aluminium (Fm-3m, cubic), Mn-F complex (substitutional Mn and off-center substitutional F on two Al sites), 108-site supercell, pair separation 3.51 Å, lattice-site separation 4.88 Å, 2 common host neighbors, F coordinated by 3 Al by RPBE on rescaled r2SCAN geometries (remark: the same calculation in r2SCAN missed its lab check on indium's pairs in Cu and Ag; takes r2SCAN's k-mesh correction, which is too large for this functional; may include binding to the vacancy beside F; may not be converged with the k-mesh) => pair binding energy (positive when binding is favorable) 0.074 eV
decomposition of surface-bound SiH3SiH2SiH2 to SiH3SiH2* and SiH2* on Ru/Si-terminated CsCl-type RuSi (110) by rev-vdW-DF2 (remark: this method missed its lab check; an adsorbate has partly split; the barrier may be too low, as DFT didn't follow the whole path) => activation energy from the adsorbed reactant 0.81 eV
Ru on W's site in amorphous Ni55W45, mean over sites by RPBE on r2SCAN geometries (remark: the same calculation in r2SCAN missed its lab check; a learned potential made the glass; only 1 site gave a value; sites were chosen for an easy hop of the host's atom) => activation energy of the vacancy hop relative to that of W itself (difference in barriers minus vacancy binding) -0.20 eV
an O vacancy near the interface of SiO2 on Si3N4, 0.2 Å into the amorphous Si3N4 from interface 1 by HISS (remark: one site in one model; one charge is only metastable; the glass itself may hold the carrier; the defect moves or rebonds away from this site; the same calculation in HSE06 missed its lab check) => +1/0 trap level above the valence band edge of amorphous Si3N4 -0.49 eV
O vacancy holding two H in amorphous In-Ga-Zn oxide (In:Ga:Zn = 10:1:1), site-averaged by HSE06 + transition-state theory with r2SCAN prefactors (remark: a learned potential made the glass; not checked against measurements; in r2SCAN it would probably ionise first at some sites; a larger cell would probably lower r2SCAN's barrier at most sites) => log₁₀(k/s⁻¹), 2 M–H → M–H + hydroxyl via the lowest barrier, charge state 0, 100 °C -5.3, log₁₀(k/s⁻¹), 2 M–H → M–H + hydroxyl via the lowest barrier, charge state 0, 250 °C 0.0, log₁₀(k/s⁻¹), 2 M–H → M–H + hydroxyl via the lowest barrier, charge state 0, 400 °C 3.0
amorphous In-Ga-Zn-O (In:Ga:Zn = 5:1:6), Ga atom (bonded to 4 O; 3.98 Å from the defect) at interstitial H (charge -1; as a hydroxyl; nearest metals Zn at 2.4 Å, In at 2.6 Å, In at 2.8 Å, In at 2.9 Å and In at 3.1 Å) by r²SCAN (remark: not checked against measurements; a learned potential made the glass; metals trap two of the electrons, and in HSE06 such forms are almost never as stable as charge +1; includes a lasting rearrangement of the glass; without the cell's charged background, about 0.2 eV higher per unit of positive charge; with the core hole its sign may differ) => initial-state contribution to the Ga 1s binding energy shift from the average over Ga atoms in the defect-free film -0.04 eV, initial-state gallium 1s core-electron binding energy minus that of the same atom without the defect -0.04 eV
bixbyite indium sesquioxide (Ia-3, cubic), Ca atom occupying an In lattice site, charge state -1, at the In site with 6 O neighbors at 2.18 Å by r²SCAN (remark: such values missed their lab check, which had only other elements) => initial-state In 3d core-level shift (CLS) in binding energy vs. pristine bulk, mean over 6 atoms 3.4 Å from the defect centre -0.43 eV, initial-state In 3d core-level shift (CLS) in binding energy vs. pristine bulk, mean over 3 atoms 3.8 Å from the defect centre -0.35 eV
fluorine interstitial defect in a-Ga-Zn-O, Ga/Zn = 5/1, site where it relaxes to a fluoride ion in the -1 charge state, F coordinated to Ga (1.95 Å) and Zn (2.02 Å), Fermi level at the CBM, relative to ½F2 by r²SCAN (remark: a learned potential made the glass; not checked against measurements; one site in one model) => formation energy at charge -1 -3.87 eV
barium-doped o-HfO2 (Pbcn), dopant content 3.12% of cation sites, compensating oxygen-vacancy content 1.56% of oxygen sites, fully relaxed, single Hf31BaO63 SQS by PBEsol (remark: not checked against measurements) => total energy difference with respect to the polar Pca2_1 polymorph 69.0 meV per formula unit
reaction SiH4* → SiH3* + H* on Ni/Si-terminated NiSi(111) precovered with 1.3 (Cp) per nm², surface cell area 1.54 nm² by optB88-vdW//rev-vdW-DF2 (remark: the same calculation in rev-vdW-DF2 missed its lab check on clean surfaces' barriers; the barrier may be too low, as DFT didn't follow the whole path; the clean surface's cell may differ in width; the clean surface's value is doubtful; it binds differently on the clean surface) => transition-state energy relative to that on the clean surface, both referenced to the gas phase -0.01 eV
gas-phase insertion pathway from MoO2Cl2 + SiH2 to MoO2(SiH2Cl)Cl by ωB97M-V//ωB97X-D3(BJ) (remark: this method missed its lab check on transition metals' reaction enthalpies; a species has a lower, rearranged form) => reaction enthalpy ΔHr (298 K) -201.5 kJ mol⁻¹, molar Gibbs energy change on reaction at 100 °C and a pressure of 1 bar -148.7 kJ mol⁻¹, molar Gibbs energy change on reaction at 200 °C and a pressure of 1 bar -133.7 kJ mol⁻¹, molar Gibbs energy change on reaction at 300 °C and a pressure of 1 bar -118.6 kJ mol⁻¹, molar Gibbs energy change on reaction at 400 °C and a pressure of 1 bar -103.5 kJ mol⁻¹
bare W(110) vs. a-SiO2 (4.1 OH/nm²), initial uptake of triethylaluminium after the inhibitor aniline (100 Pa; a full layer wherever it stays), precursor pressure at the surface 10 Pa by transition-state theory on r2SCAN+rVV10 (no better than guessing on published processes) (remark: this method missed its lab check on sticking probabilities; first steps on ideal surfaces, not a film's selectivity; one patch of a glass that a learned potential made; the slab has a lower form; this approach missed its lab check on selectivity; uptake on W(110) may be too high) => log10 uptake rate on W(110) minus log10 uptake rate on SiO2 at 150 °C 0.0, log10 uptake rate on W(110) minus log10 uptake rate on SiO2 at 250 °C 0.0, log10 uptake rate on W(110) minus log10 uptake rate on SiO2 at 350 °C 0.0
Ca4In2N (I4_1/amd, tetragonal), cell and coordinates from the r²SCAN meta-GGA by HSE06 + Boltzmann transport with a constant mean free path (remark: not checked against measurements) => [ρ(B) − ρ(0)]/ρ(0) (orbital, B ⊥ J, mean of three axes, Bλ = 100 T nm) 1.2 %, [ρ(B) − ρ(0)]/ρ(0) (orbital, B ⊥ J, mean of three axes, Bλ = 1000 T nm) 38 %, orbital contribution to the longitudinal magnetoresistance at Bλ = 100 T nm, averaged over x, y and z 0.036 %, orbital contribution to the longitudinal magnetoresistance at Bλ = 1000 T nm, averaged over x, y and z 0.33 %
dried amorphous SiO2, with strained, exposed Si and 1.4 free OH per nm², reaction BuSH → SBu* + H* (by S-H scission, opening one of the surface's Si-O bonds; BuSH = butanethiol), 1.45 nm² cell, gas at 10 Pa by transition-state theory on rev-vdW-DF2//r2SCAN+rVV10 (remark: this method missed its lab check on sticking probabilities; one patch of a glass that a learned potential made; the slab has a lower form) => Ea(from adsorbed state, 250 °C) in the Arrhenius rate law 0.37 eV, common logarithm of the forward reaction rate coefficient (per second, from the adsorbed state) at 250 °C 9.3, log10 of the reverse rate constant in s⁻¹ at 250 °C 2.8, log₁₀ of the forward reaction rate per surface site (s⁻¹) at 250 °C, back reaction ignored 4.3
w-Al0.75Sc0.25N:Ga with Ga at 8.33% of cation sites, fully relaxed, single Al32Sc12Ga4N48 SQS by r2SCAN+rVV10 => average Z*_Born(N) for directions perpendicular to c -2.71 e, Z*33(N), mean, with axis 3 along c -2.86 e
N_O defect in amorphous InGaZnO4 with a low mass density of 5.53 g cm⁻³, fourfold O site in the pristine host, with Ga at 1.83 Å, Zn at 1.98 and 2.49 Å, and In at 2.16 Å by HSE06 (remark: a learned potential made the glass; not checked against measurements, and a related check on crystals missed; the RPA puts such levels lower in energy; one site in one model) => Ec − ε(+/−) 1.10 eV
layered hexagonal (held flat) AlN with Zn on 25% of the cation sites and Si on 25% of the cation sites, stress-free, one quasi-random Al24Zn12Si12N48 cell by LDA (remark: not checked against measurements) => energy above the wurtzite phase 354.9 meV per formula unit
pristine W(110), surface W atom (bonded to H and 10 W, and to C of the adsorbate; level with the adsorbate-free surface's top heavy atom; one of 2 alike) beside reacted ZnEt2 (split into C2H5Zn (on W) and C2H5 (on W)), surface coverage 0.88 nm⁻² by r2SCAN ΔSCF on r2SCAN+rVV10 geometries (remark: its lab check passed, but had no case like this; other products may be lower) => W 4f7/2 BE (vs. EF, one-point calibration to experiment) 31.23 eV, W 4f7/2 BE shift from the substrate signal -0.16 eV, ΔBE_initial(W 4f7/2) vs. substrate peak -0.04 eV, W 4f7/2 final-state shift vs. the substrate line -0.12 eV
gaseous MoCl(OMe), name: chloro(methoxo)molybdenum by B2GP-PLYP-D3(BJ)//ωB97X-D3(BJ) (remark: not checked against measurements; spin-contaminated) => vertical electron affinity EA_v 0.79 eV
tellurantimony (antimony tritelluride), Cl atom occupying a Te lattice site, Wyckoff 3a site, 6-fold coordinated by Sb, mean neighbour distance 3.17 Å by DD-RSH-CAM (remark: this method missed its lab check) => highest stable defect charge state 1 e, lowest stable net charge 0.00 e
the gas-phase dissociative electron attachment e⁻ + CCl2BrI → CCl2Br + I⁻ by B2GP-PLYP-D3(BJ)//ωB97X-D3(BJ) (remark: not checked against measurements) => Eth (thermochemical, 0 K) -1.28 eV
thermal ALD of IrAl on Al/Ir-terminated IrAl(110) from Ir(CH2CHCH2)(CO)3, then AlH(CH3)2, doses: 10 Pa for 2 s then 100 Pa for 10 s, with 5 s purges by a mean-field microkinetic model on rev-vdW-DF2 (worse than guessing on published processes) (remark: this model missed its lab check; growth from the precursor alone may be false; the model has no sink for the precursor's carbon, so any that stays limits growth; the cycles deposit an excess of the co-reactant's metal, off the film's composition, with solid C favoured; the co-reactant alone keeps depositing its own metal) => net growth per cycle (GPC) of Al at 400 °C 150 atoms/nm², net growth per cycle (GPC) of Ir at 400 °C 0.30 atoms/nm²
gas-phase reaction Ru(EtCp)Et(CO)2 + SiH4 → Ru(EtCp)H(CO)2 + SiH3Et by transition-state theory on PBE0-D3(BJ) (remark: not checked against measurements; oxidative addition wasn't searched) => base-10 logarithm of the per-molecule reaction rate in s⁻¹ at 200 °C and p(co-reactant) = 100 Pa -29.7, base-10 logarithm of the per-molecule reaction rate in s⁻¹ at 300 °C and p(co-reactant) = 100 Pa -24.1, base-10 logarithm of the per-molecule reaction rate in s⁻¹ at 400 °C and p(co-reactant) = 100 Pa -20.1
titanium disilicide (Fddd, orthorhombic), Br bound to the Ti vacancy, 4 Ti and 10 Si around Br, with one Si hop giving V_Si + Si_Ti by r2SCAN+rVV10 on rescaled r2SCAN geometries (remark: not checked against measurements) => binding energy of interstitial bromine to the vacancy excluding ZPE (positive for attraction) 2.61 eV, Eb(Br–vacancy) for interstitial Br (positive = bound, incl. r²SCAN ZPE) 2.61 eV